Calculated properties

compound & symmetry & system & theory & remark & result \\
\hline
Al8 Ni7 Rh1 & Fd-3m, no. 227 & dopants far apart & DFT-PBEsol & - & electronic DOS in a window of about ±0.4 eV centered on the Fermi energy 0.444 states/eV per atom; pairwise interaction energy ΔE_int (positive = repulsive) 0.033 eV \\
In4SbSe3 & I4/mmm & neutral Sb-on-Se antisite (site 2 of 2), 32-atom cell & HISS & - & electronic DOS in a window of about ±0.4 eV centered on the Fermi energy 0.267 states/eV per atom \\
VIrO5 & C2/c & - & v2-sregTM & - & electronic DOS in a window of about ±0.4 eV centered on the Fermi energy 0.451 states/eV per atom \\
Nb1 S8 Ta2 W1 & P3m1, no. 156 & substitutional P on the S site (P_S) (site 4 of 8), 1-in-32 replacement & r²SCAN+SOC & doubtful: the cells may differ in a second way, such as a distortion that only some of them made, so their differences needn't come from the stated change & electronic DOS in a window of about ±0.4 eV centered on the Fermi energy 0.464 states/eV per atom \\
ordered Y4Ge2.5Sn0.5 & I-4, no. 82 & - & DFT (r2SCAN) & - & electronic DOS in a window of about ±0.4 eV centered on the Fermi energy 0.391 states/eV per atom \\
Ta4AlB10 & P6/mmm & Nb substituting for Ta (site 1 of 2), 8.33% Nb & DFT (r2SCAN) & - & electronic DOS in a window of about ±0.4 eV centered on the Fermi energy 0.241 states/eV per atom \\
D0c AlPt$_3$ & - & bismuth on the aluminum site, 1 out of 8 & rMS-RPBEl & - & electronic DOS in a window of about ±0.4 eV centered on the Fermi energy 0.485 states/eV per atom \\
Au5 Ta1 & Amm2, no. 38 & substitutional Hf on the Ta site (Hf_Ta), 1-in-6 replacement & DFT (r2SCAN) & - & electronic DOS in a window of about ±0.4 eV centered on the Fermi energy 0.478 states/eV per atom \\
PdAl & P213 & Sn substituting for Pd, 1 in 32 & rev-vdW-DF2 & - & electronic DOS in a window of about ±0.4 eV centered on the Fermi energy 0.171 states/eV per atom \\
In2 Nb3 Zn1 & P4/mmm, no. 123 & - & DFT (LDA) & - & electronic DOS in a window of about ±0.4 eV centered on the Fermi energy 0.517 states/eV per atom \\
Ag6 Ga8 In1 & R-3, no. 148 & neutral vacancy on the Ag sublattice (V_Ag), supercell of 30 atoms & r²SCAN+D3(BJ) & - & electronic DOS in a window of about ±0.4 eV centered on the Fermi energy 0.282 states/eV per atom \\
infinite-layer CaCuO2 & - & - & mBEEF & - & electronic DOS in a window of about ±0.4 eV centered on the Fermi energy 0.177 states/eV per atom \\